First-principles data

PBEsol on HSE06+D3(BJ) geometries predicts that the model's 16 Mo atoms bonded to six S in the monolayer MoS2 in a stack of single-layer MoS2 with an amorphous Al2O3 overlayer (remark: atoms' shifts narrowly missed their lab check; one small model of the interface) has a mean initial-state Mo 3d binding-energy shift (relative to the mean line inside the monolayer MoS2) of 0.00 eV, a lowest initial-state Mo 3d binding-energy shift (relative to the mean line inside the monolayer MoS2) of -0.03 eV and a highest initial-state Mo 3d binding-energy shift (relative to the mean line inside the monolayer MoS2) of 0.03 eV.

PBEsol on r²SCAN geometries gives the model's 8 Mo atoms bonded to eight Mo and two O in the electrode in a stack of monoclinic HfO2(010) between Mo(110) electrodes with 5.6 more O per nm² (remark: atoms' shifts narrowly missed their lab check; one small model of the interface) a mean Mo 3d binding energy minus its electrode-interior mean in the initial-state picture of 0.21 eV, a minimum initial-state ΔEB(Mo 3d) relative to the mean EB inside the electrode of 0.03 eV and a maximum initial-state Mo 3d core-level shift relative to the mean line inside the electrode of 0.40 eV.

PBEsol on HSE06+D3(BJ) geometries predicts that the model's 26 Mo atoms bonded to six S in the monolayer MoS2 in a stack of h-BN on monolayer MoS2 (remark: atoms' shifts narrowly missed their lab check; one small model of the interface) has a mean initial-state Mo 3d binding-energy shift (relative to the mean line inside the monolayer MoS2) of 0.00 eV, a lowest initial-state Mo 3d binding-energy shift (relative to the mean line inside the monolayer MoS2) of -0.01 eV and a highest initial-state Mo 3d binding-energy shift (relative to the mean line inside the monolayer MoS2) of 0.01 eV.

PBEsol on r²SCAN geometries predicts that the model's 7 Mo atoms bonded to six Mo and two O in the electrode in a stack of amorphous Al2O3 layer between (110)-oriented molybdenum electrodes with an additional 6.2 oxygen atoms per square nanometre (remark: atoms' shifts narrowly missed their lab check; one small model of the interface; the stack has a lower, rebuilt form) has a mean Mo 3d binding energy minus its electrode-interior mean in the initial-state picture of 0.33 eV, a minimum initial-state ΔEB(Mo 3d) relative to the mean EB inside the electrode of 0.16 eV and a maximum initial-state Mo 3d core-level shift relative to the mean line inside the electrode of 0.44 eV.